According to r²SCAN, Pd4AgAu in P2/c has a DOS at EF of 1.22 per eV per atom.